Compound	Symmetry	Case	Functional	Remark	Result
HfAlCuS₄	Imma, No. 74	n-type carriers	r2SCAN + SOC	The undoped crystal's own electrons and holes change the coefficient by 10 μV/K or more up to 10¹⁸ per cm³ at 600 K and up to 10¹⁹ at 900 K, and the second set's often at heavier doping and lower temperature too. Those values hang on the gap, and on giving electrons and holes the same relaxation time. r2SCAN usually makes a gap too narrow. HSE06 gives these bands a gap of 1.08 eV	highest power factor over relaxation time (300 K) 3.2 ×10¹⁰ W/(m K² s); highest power factor over relaxation time (600 K) 9.7 ×10¹⁰ W/(m K² s); highest power factor over relaxation time (900 K) 19 ×10¹⁰ W/(m K² s)
CuAs₃O₈	C2/m, No. 12	-	r2SCAN + SOC	The undoped crystal's own electrons and holes change the coefficient by 10 μV/K or more up to 10²⁰ per cm³ at 300 K, up to 10²¹ at 600 K and up to 10²¹ at 900 K, and the second set's often at heavier doping and lower temperature too. Those values, of which some even have their sign reversed, hang on the gap, and on giving electrons and holes the same relaxation time. r2SCAN usually makes a gap too narrow. HSE06 gives these bands a gap of 0.96 eV; The holes are so heavy that they may hop rather than move in bands, which the calculation assumes	undoped conductivity over relaxation time (third, 300 K) 0.57 ×10¹⁸ per Ω m s; undoped conductivity over relaxation time (third, 600 K) 3.2 ×10¹⁸ per Ω m s; undoped conductivity over relaxation time (third, 900 K) 6.1 ×10¹⁸ per Ω m s
BaMnP₂O₈	C2/m, No. 12	temperature: 600 K	r2SCAN+U	-	lattice thermal conductivity (a) 1.8 W/(m K); lattice thermal conductivity (b) 2.5 W/(m K); lattice thermal conductivity (c) 1.2 W/(m K)
Rb₂As₃	Fmmm, No. 69	-	r2SCAN + SOC	The undoped crystal's own electrons and holes change the coefficient by 10 μV/K or more up to 10¹⁸ per cm³ at 600 K and up to 10¹⁹ at 900 K, and the second set's often at heavier doping and lower temperature too. Those values hang on the gap, and on giving electrons and holes the same relaxation time. r2SCAN usually makes a gap too narrow. HSE06 gives these bands a gap of 0.93 eV	undoped Seebeck coefficient (a, 600 K) 76 μV/K; undoped Seebeck coefficient (a, 900 K) 47 μV/K; undoped Seebeck coefficient (b, 600 K) 443 μV/K; undoped Seebeck coefficient (b, 900 K) 344 μV/K; undoped Seebeck coefficient (c, 600 K) -296 μV/K; undoped Seebeck coefficient (c, 900 K) -199 μV/K